DFT results

r2SCAN meta-GGA gives As2CdO6Pb in R3 a crystallographic density D_x of 5.554 g/cm3, an average nearest-neighbour interatomic distance of 1.869 angstrom, a cell parameter a of 5.909 angstrom, a c of 16.77 angstrom and an As-site bond length averaged over the 6 nearest neighbours of 2.486 angstrom.
r2SCAN+D3(BJ) predicts that Ti2Te5Se in Pm has a crystallographic density D_x of 6.497 g/cm3, an average nearest-neighbour interatomic distance of 2.730 angstrom, a cell parameter a of 5.746 angstrom, a b of 3.705 angstrom, a c of 9.911 angstrom and an angle β between the conventional lattice vectors a and c of 100.2 deg.
r2SCAN meta-GGA gives Cd2O6SrW in C2/m a crystallographic density D_x of 7.112 g/cm3, an average nearest-neighbour interatomic distance of 2.019 angstrom, a cell parameter a of 9.961 angstrom, a b of 5.908 angstrom, a c of 5.640 angstrom and an angle β between the conventional lattice vectors a and c of 123.6 deg.
r2SCAN meta-GGA gives Au4BMg2Sc2 in I4/mmm a crystallographic density D_x of 9.775 g/cm3, an average nearest-neighbour interatomic distance of 2.380 angstrom, a cell parameter a of 6.588 angstrom, a c of 7.336 angstrom and a mean first-shell distance ⟨R⟩ for the Au site of 2.176 angstrom.
r2SCAN+rVV10 gives NbS3SeSn in P3m1 a crystallographic density D_x of 4.862 g/cm3, an average nearest-neighbour interatomic distance of 2.549 angstrom, a cell parameter a of 3.572 angstrom, a c of 11.96 angstrom and a Nb-site bond length averaged over the 6 nearest neighbours of 2.516 angstrom.
r2SCAN meta-GGA gives As2Ga3InPSb in Pm a crystallographic density D_x of 5.192 g/cm3, an average nearest-neighbour interatomic distance of 2.468 angstrom, a cell parameter a of 7.167 angstrom, a b of 4.128 angstrom, a c of 7.186 angstrom and an angle β between the conventional lattice vectors a and c of 109.5 deg.
r2SCAN meta-GGA gives In4NP3 in P-4m2 a crystallographic density D_x of 5.154 g/cm3, an average nearest-neighbour interatomic distance of 2.430 angstrom, a cell parameter a of 4.032 angstrom, a c of 11.22 angstrom and an In-site bond length averaged over the 4 nearest neighbours of 2.462 angstrom.
r2SCAN meta-GGA predicts that HgCd3Te4 in I-42m has a crystallographic density D_x of 6.158 g/cm3, an average nearest-neighbour interatomic distance of 2.840 angstrom, a cell parameter a of 6.562 angstrom, a c of 13.13 angstrom and a Hg-site bond length averaged over the 4 nearest neighbours of 2.849 angstrom.